DFT results

Q: What does r2SCAN-D4/SMD//B3LYP-D4 give for the aqueous-phase oxidation of Si(GeH3)2F-GeH3 (a model cluster for SiGe) with H2O2 at the Si-Ge bond (1 M etchant, +3 explicit H2O, multi-step oxidation) (remark: this method missed its lab check)?
A: The relative Gibbs energy of the pre-reactive complex (25 °C, separated reactants as zero) is 27.9 kJ mol⁻¹, the G(adduct intermediate) − G(separated reactants) at 25 °C is 44.6 kJ mol⁻¹, the ΔG‡ of TS2 measured from the separated reactants at 25 °C (Ge–O formation with Si–Ge and O–O scission) is 54.6 kJ mol⁻¹ and the product-complex free energy at 25 °C, referenced to the free reactants is -414.6 kJ mol⁻¹.